Hf2S(11-20) slab in No. 164, 10.3 Å thick film by optB88-vdW (remark: doubtful: it includes the strain energy of another functional's geometry) -> surface energy 1.91 J/m²
SrAgP in No. 194, Cs substituting for Sr, site fraction 1/18 by HSE06 (remark: doubtful) -> substitution energy E_sub 2.56 eV
In2Al4N3P3 in No. 156, neutral Al vacancy (site 3 of 4), periodic cell with 48 atoms by r2SCANh (remark: doubtful) -> net spin magnetic moment per cell 0.500 μ_B, largest local spin magnetic moment μ_spin 0.079 μ_B
K2BaThS4 in No. 10, Br substituting for S (next to 2 Ba, 3 K and 1 Th), site fraction 1/16 by r2SCAN (remark: doubtful: the moment doesn't fit the electron count, so bands are partly filled on this k-mesh) -> calculated largest gap near E_F 2.766 eV, calculated energy gap between occupied and unoccupied states 0.000 eV
K2CdGeO4(100) slab in No. 82, 8.8 Å thick film by HISS -> E_vac − E_CBM 2.85 eV
CaV2O6 in No. 12, Ge substituting for O (site 3 of 3), site fraction 1/18 by PBEsol -> substitution energy E_sub 5.49 eV
Mo3P in No. 121 by vdW-DF -> near-Fermi-level density of states (DOS, window half-width ≈ 0.4 eV) 0.719 states/eV per atom
In3AlN2P2 in No. 156 by PBEsol -> near-Fermi-level density of states (DOS, window half-width ≈ 0.4 eV) 0.075 states/eV per atom
CdGePAs in No. 24 by PET-OMAD-S (machine-learned potential) -> volume per atom 23.5 Å3/atom
Ti2PSb in No. 194, Ge substituting for Sb, site fraction 1/8 by HSE06 -> substitution energy E_sub 0.53 eV
Cd3ZnS3Se in No. 38, neutral interstitial Cd, supercell size: 32 atoms, reference: pure elements by HSE06 -> defect formation energy 2.54 eV
Hf3TiS8 in No. 166, 2D sheet, layer count 3 by PET-OMat-S+D3(BJ) (machine-learned potential) -> energy of cleavage 0.40 J/m²
Ga2Al5N7 in No. 44, O substituting for N (site 2 of 4), 7.14% O-doped by HSE06 (remark: doubtful: a hybrid seldom loses a moment, so this one has probably kept a false state from its start) -> calculated largest gap near E_F 3.230 eV, calculated energy gap between occupied and unoccupied states 0.000 eV, net spin magnetic moment per cell 0.111 μ_B, largest local spin magnetic moment μ_spin 0.004 μ_B
NiAuZn3(010) slab in No. 11, 7.3 Å thick film by PBEsol -> near-Fermi-level density of states (DOS, window half-width ≈ 0.2 eV) 0.385 states/eV per atom
BaSi2 in No. 166 by r2SCAN -> lattice parameter along the a axis 4.024 Å, unit-cell parameter c 33.98 Å
CaPdAgSi2 in I-4m2 by PBEsol -> lowest zone-centre optic mode frequency (negative when imaginary) 106.6 cm-1